Simulation summary

AsSb3STe2Se3 in Cm
functional: PBE+D3(BJ)
formation energy per atom: -0.14 eV/atom

InGa2P2As in Imm2
functional: revPBE
formation energy per atom: -0.33 eV/atom

Ti2Ni2AlP in R3m
functional: LDA
formation energy per atom: -0.76 eV/atom

Ag2In in P6_3/mmc
functional: PET-MAD-S 1.6 (machine-learned potential)
formation energy per atom: 0.00 eV/atom

Sr2ZrSnO6 in Fm-3m
functional: MACE-MPA-0 (machine-learned potential)
formation energy per atom: -2.87 eV/atom

ordered In0.5Ga0.25Al0.25Sb in Pm
functional: optB88-vdW
formation energy per atom: -0.15 eV/atom

GePSe3 in P21/c
functional: PET-OMAD-S (machine-learned potential)
formation energy per atom: -0.14 eV/atom

HfVN2 in P4/mmm
functional: PBE
remark: doubtful
formation energy per atom: -1.29 eV/atom